second transition state in the aqueous cleavage of the Si-O bond of SiF3-OGa(OH)2(H2O) (a cluster model of a silicate of Ga) by HF2⁻, 3 further explicit waters, etchant at 1 mol/L, associative path; at this point: 2 H transfers
functional: B3LYP-D4/C-PCM
Si-O distance (bond to the leaving group): 1.674 Å
magnitude of the imaginary frequency: 332 cm-1

third intermediate in the aqueous cleavage of the Si-O bond of Si-OH at a corner of the cage Si4O6, whose other corners bear H (a cluster model of SiO2) by water, 3 further explicit waters, in pure water, associative path; at this point: adduct
functional: B3LYP-D4/C-PCM
Si-O distance (bond to the leaving group): 1.869 Å

third first-order saddle point for F⁻-induced rupture of the Si-O bond in a Si(OSiH3)F2-OSiH3 cluster representing SiO2, in aqueous solution, 4 further explicit waters, etchant at 1 mol/L, associative path; at this point: 3 H transfers
functional: B3LYP-D4/C-PCM
Si-O distance (bond to the leaving group): 1.799 Å
magnitude of the imaginary frequency: 766 cm-1

the fourth transition state in the aqueous cleavage of the Si-O bond of SiF3-OSi(NH2)3 (a cluster model of silicon oxynitride) by H3PO4, 3 further explicit waters, etchant at 1 mol/L, associative path; at this point: H transfer
functional: B3LYP-D4/C-PCM
Si-O distance (bond to the leaving group): 1.888 Å
magnitude of the imaginary frequency: 569 cm-1

first intermediate in the aqueous cleavage of the Si-O bond of SiF3-OAl(OH)2(H2O) (a cluster model of a silicate of Al) by water (helped by H3PO4), 3 further explicit waters, etchant at 1 mol/L, associative path; at this point: adduct
functional: B3LYP-D4/C-PCM
Si-O distance (bond to the leaving group): 1.608 Å

second TS of hydrolytic Si–O bond scission by H2O in aqueous Si(OH)3-OSi(OH)2F (a molecular model of SiO2), 3 further explicit waters, in pure water, associative path; at this point: H transfer
functional: B3LYP-D4/C-PCM
Si-O distance (bond to the leaving group): 1.735 Å
magnitude of the imaginary frequency: 424 cm-1

third transition state (TS3) on the pathway in which HF2⁻ attacks Si(OSiH3)(OH)2-OSiH3 (a cluster representing SiO2) in water and cleaves its Si–O bond, 2 further explicit waters, etchant at 1 mol/L, associative path; at this point: Si-O breaks
functional: B3LYP-D4/C-PCM
Si-O distance (bond to the leaving group): 2.184 Å
magnitude of the imaginary frequency: 92 cm-1

first transition state in the aqueous cleavage of the Si-O bond of Si(OH)3-OH by water (helped by NH4⁺), 3 further explicit waters, etchant at 1 mol/L, associative path; at this point: Si-O forms and H transfer
functional: B3LYP-D4/C-PCM
Si-O distance (bond to the leaving group): 1.688 Å
magnitude of the imaginary frequency: 352 cm-1
Si-O distance (forming bond): 1.875 Å
angle between the forming bond and the bond to the leaving group: 85 degrees

second intermediate in the aqueous cleavage of the Si-O bond of SiF-O at a corner of the cube Si8O12, whose other corners bear H (a cluster model of SiO2) by HF2⁻, 3 further explicit waters, etchant at 1 mol/L, associative path; at this point: adduct
functional: B3LYP-D4/C-PCM
Si-O distance (bond to the leaving group): 1.827 Å

first transition state (TS1) in the aqueous reaction of H2O with Si(OSiH3)(OH)2-OSiH3 (SiO2 model cluster, Si-O bond cleavage), 4 further explicit waters, in pure water, associative path; at this point: Si-O forms
functional: B3LYP-D4/C-PCM
Si-O distance (bond to the leaving group): 1.644 Å
magnitude of the imaginary frequency: 112 cm-1
Si-O distance (forming bond): 2.284 Å
angle between the forming bond and the bond to the leaving group: 79 degrees

the fourth intermediate in the aqueous cleavage of the Si-O bond of SiF3-OSn(OH)3 (a cluster model of a silicate of Sn) by OH⁻, 3 further explicit waters, etchant at 1 mol/L, associative path; at this point: adduct
functional: B3LYP-D4/C-PCM
Si-O distance (bond to the leaving group): 1.869 Å

second transition state in the aqueous cleavage of the Si-O bond of SiF3-OGa(OH)2(H2O) (a cluster model of a silicate of Ga) by F⁻, 3 further explicit waters, etchant at 1 mol/L, associative path; at this point: H transfer
functional: B3LYP-D4/C-PCM
Si-O distance (bond to the leaving group): 1.669 Å
magnitude of the imaginary frequency: 552 cm-1